Calculated properties

HSE06@PBE gives InAlPAs (Cm) a theoretical smallest valence-to-conduction band gap at the same k-point of 1.770 eV. GLLB-SC gives Mg₃P₂ (trimagnesium diphosphide) (C2/m) a theoretical VBM–CBM gap of 2.92 eV. In the lab, Mg3P2 (Ia-3) shows a band gap of 1.6 eV (approximate value).